Formula & Case & Functional & Lowest zone-center optical phonon frequency (negative if imaginary) [1/cm] \\
\hline
ZrTe$_{2}$ (zirconium ditelluride) & two-dimensional (2D) nanosheet, ε$_{biax}$ = +0.75% in plane & PBEsol & 97.22 \\
ordered In$_{0.5}$Ga$_{0.5}$Se & two-dimensional (2D) nanosheet, ε$_{biax}$ = +0.75% in plane & PBEsol & 44.35 \\